Simulation summary

[DFT-r2SCAN] Pr3Tm2Ru2 (510) surface (#15): γ_surf = 1.02 J/m2
[r2SCAN+rVV10] caesium nitrate (#167): density = 2.89 g/cm^3, energy relative to the most stable decomposition products = 72 meV per atom, atomisation energy per atom = 3.89 eV per atom; vs lab value: CsNO3 (P31): density = 3.66 g/cm³ (298 K)
[DFT-r2SCAN] ordered ZnGe0.5Si0.5As2 (101) surface (#82): γ_surf = 0.80 J/m2
[optB86b-vdW] Cu2MgTe2 (R-3m): cell volume per atom = 22.1 Å³/atom